DFT results

With r2SCAN, we obtain for the Ru_Cu-N_i pair in cubic copper (Fm$\bar{3}$m, no. 225) (108-site supercell, 3.12 Å apart, sharing 3 host neighbours, N beside 6 Cu) (remark: not checked against measurements) an E$_{bind}$ (> 0 attractive, < 0 repulsive) of -0.101 eV.

Calculations on the Mo_Al-H_i pair in cubic aluminum (Fm$\bar{3}$m, no. 225) (108-site supercell) with PBEsol on rescaled r²SCAN geometries (remark: not checked against measurements; takes r2SCAN's k-mesh correction, which is too large for this functional) yield a binding energy E$_{b}$ in the most energetically favorable arrangement identified (positive values indicate attraction) of 0.238 eV.